DFT results

Calculations on an O atom (of a hydroxyl; neighbours Zn at 2.04 Å (which has 4 O), Zn at 2.22 Å (5 O), In at 2.52 Å (6 O); H at 0.970 Å; 0.97 Å from the defect) at interstitial H (charge +1; as a hydroxyl; nearest metals Zn at 2.4 Å, Ga at 2.6 Å, Zn at 2.6 Å, Zn at 2.7 Å and In at 2.8 Å) in amorphous multicomponent oxide with In, Ga and Zn cations in a mole ratio of 5:1:6 with LAK on r2SCAN geometries (remark: such values missed their lab check; a learned potential made the glass) yield a NQCC C_Q for ¹⁷O of -6.67 MHz and an asymmetry parameter η of the electric field gradient tensor of 0.36.

Calculations on an O atom (bonded to 1 In and 2 Ga; 3.93 Å from the defect) at interstitial H (charge +1; as a hydroxyl; nearest metals Ga at 2.2 Å, Ga at 2.5 Å, In at 2.6 Å, Ga at 2.8 Å and Ga at 3.0 Å) in amorphous In-Ga oxide (In:Ga = 1:5) with LAK on r2SCAN geometries (remark: such values missed their lab check; a learned potential made the glass) yield a NQCC C_Q for ¹⁷O of 4.96 MHz.

Calculations on an O atom (bonded to 2 In and 2 Zn at 2.00 to 2.37 Å) in amorphous multicomponent oxide with In, Ga and Zn cations in a mole ratio of 1:1:4 (defect-free, quenched sample 6) with r²SCAN (remark: such values missed their lab check; a learned potential made the glass) yield a NQCC C_Q for ¹⁷O of 2.77 MHz and an asymmetry parameter η of the electric field gradient tensor of 0.47.

Calculations on an O atom (bonded to 3 In and 1 Zn at 1.99 to 2.17 Å) in amorphous In-Ga-Zn oxide (In:Ga:Zn = 2:1:2) (defect-free, quenched sample 5) with r²SCAN (remark: such values missed their lab check; a learned potential made the glass) yield a NQCC C_Q for ¹⁷O of -1.98 MHz and an asymmetry parameter η of the electric field gradient tensor of 0.69.